DFT results

prereaction complex for gas-phase formation of Ga(CH3O)2F and HF from Ga(CH3O)F2 and CH3OH by protonolysis, singlet state by ωB97X-D3(BJ) → r_Ga–F (bond cleaved in the reaction) 1.77 angstrom, bond order (Mayer) of the Ga–F bond broken on going from reactants to products 0.95, r_H–O (bond cleaved in the reaction) 0.97 angstrom, bond order (Mayer) of the H–O bond broken on going from reactants to products 0.93, r(Ga–O) for the bond made in the reaction 2.02 angstrom, bond order (Mayer) of the Ga–O bond formed on going from reactants to products 0.45
the transition state of the gas-phase protolysis GaH2F + H2 → GaH3 + HF, singlet path by ωB97X-D3(BJ) → Ga-F distance (breaking bond) 2.02 angstrom, Ga-F Mayer bond order (breaking bond) 0.45, breaking H–H bond length 1.05 angstrom, Mayer bond order (MBO) of the H–H bond being broken 0.41, Ga-H distance (forming bond) 1.77 angstrom, Mayer bond order of the incipient Ga···H bond 0.52